Mg2Zn3S4Se (space group I-4m2)
functional: r2SCAN
remark: without LO-TO splitting
maximum zone-center phonon frequency (no LO-TO splitting): 401 cm⁻¹

ZrTi2O6 (space group Cm), at 7.5 GPa
functional: PBEsol
ε(0): 31

AuCuF6 (space group R-3)
functional: rev-vdW-DF2
remark: doubtful: the gap is so narrow that the bands may be crossed or inverted
computed band gap: 0.1 eV

ClI2Li3 (space group Imm2), +1.5% biaxial strain in the (001) plane, other dimensions held
functional: PBEsol
elastic strain energy: 1.511 meV/atom
average in-plane stress (σxx + σyy)/2 (tensile > 0): 0.570 GPa

anatase O2Ti
functional: HSE06
computed minimum direct band gap: 3.966 eV
experiment: smallest direct gap 3.5 eV (anatase)

AuTi3 (space group P4/mmm), -1% biaxial strain in the (001) plane
functional: EAM (force field)
remark: doubtful: it relaxed to a cell whose proportions differ from the given one's by over 8%
elastic strain energy: 0.703 meV/atom
average in-plane stress (σxx + σyy)/2 (tensile > 0): -0.818 GPa

CdPb2Se2Te (space group P3m1)
functional: BEEF-vdW
remark: without LO-TO splitting
maximum zone-center phonon frequency (no LO-TO splitting): 139 cm⁻¹

RuPt3 (space group Pm-3m)
functional: v2-sregTM
N(E) within ~0.4 eV of EF: 1.451 states/eV per atom

Rb4SeTe (space group R-3m), -1.2% biaxial strain in the (11-20) plane
functional: evGW0@r²SCAN
computed minimum direct band gap: 3.729 eV

AgCu3Ni (space group R3m)
functional: PBEsol
N(E) within ~0.2 eV of EF: 0.500 states/eV per atom
spin polarisation in the vicinity of the Fermi level: -12.89 %
G_VRH: 57.69 GPa
E_Hill: 154.9 GPa
C11: 268.1 GPa
C12: 127.7 GPa

AsAuBa2 (space group R-3m)
functional: TASK
CBM effective mass: 0.40 m₀

Au2Cl3IK2 (space group Cm)
functional: r2SCAN
CBM effective mass: 0.49 m₀

CuKLi4O2Se (space group P4/mmm)
functional: HSE06
volumetric mass density: 2.686 g/cm3
average nearest-neighbor distance ⟨dNN⟩: 2.145 angstrom
lattice parameter a: 4.144 angstrom
c lattice constant: 8.691 angstrom
mean distance between the lithium site and the 2 closest atoms: 2.106 angstrom

Ca2PdRh3 (space group R-3m), on the lattice of Ca2Rh3Ni
functional: r2SCAN
lowest zone-center optical phonon frequency (negative if imaginary): 94.36 cm⁻¹

cinnabar-phase CdTe, +0.5% uniaxial strain along [1-100]
functional: LDA
lowest zone-center optical phonon frequency (negative if imaginary): 26.84 cm⁻¹

Mg2LaAs2 (space group P-3m1)
functional: SOGGA
formation energy from the elements: -0.9 eV/atom

IrSSi (space group P21/c)
functional: r2SCAN
mean distance between the sulfur site and the 4 closest atoms: 2.419 angstrom

GaSiTi (space group Cmcm), -0.8% uniaxial strain along [010]
functional: r²SCAN+SOC
computed band gap: 0.0 eV

CdF6Si (space group Fm-3m)
functional: LDA
lowest zone-center optical phonon frequency (negative if imaginary): -79.14 cm⁻¹

B2BaMgO6Sr (space group Cm)
functional: HSE06
computed band gap: 6.4 eV

AuGaTe2 (space group P1)
functional: PBEsol
bulk modulus: 24 GPa

GeHgLi2S2Se2 (space group C2)
functional: r2SCAN
remark: doubtful
hole eff. mass (directional harmonic avg.): 0.501 m₀

CaCl2N2Sr3 (space group R-3m)
functional: r2SCAN
remark: without LO-TO splitting
maximum zone-center phonon frequency (no LO-TO splitting): 433 cm⁻¹

CY2 (space group P63/mmc)
functional: HSE06
remark: doubtful: it includes the strain energy of another functional's geometry
structural energy difference relative to the R-3m form: 40.91 meV/atom

ordered MgS0.8Te0.2 (space group I-4m2), -2% biaxial strain in the (001) plane
functional: LDA
elastic strain energy: 2.905 meV/atom
average in-plane stress (σxx + σyy)/2 (tensile > 0): -1.002 GPa

CsCl-type HfNi
functional: HISS
N(E) within ~0.2 eV of EF: 0.579 states/eV per atom
mean Fermi velocity ⟨vF⟩: 6.349 10⁵ m/s

As4O2S3Se (space group P1)
functional: rMGGAC
CBM effective mass: 0.37 m₀

SiGe (space group Pmna)
functional: AM05
mean atomic volume: 22 Å³ per atom

Ti2Pt2InBi (space group I-42d)
functional: HSE06
mean atomic volume: 20 Å³ per atom

NiPdPt2V2 (space group Pmm2)
functional: PBEsol
computed band gap: 0.0 eV

S2Sc2Se (space group Pm)
functional: r2SCAN
CBM effective mass: 0.81 m₀

Au3CaSc2 (space group P4/mmm)
functional: rev-vdW-DF2
mean atomic volume: 21 Å³ per atom